Calculated properties

Formula & Symmetry & Method & E$_{surf}$ [J/m2] \\
\hline
Lu$_{3}$HfPt$_{4}$Sn$_{4}$(100) slab & P$\bar{4}$3m, No. 215 & DFT (r2SCAN) & 1.45 \\
Sc$_{3}$Se$_{4}$(110) slab & Pm$\bar{3}$m, No. 221 & DFT (r2SCAN) & 0.57 \\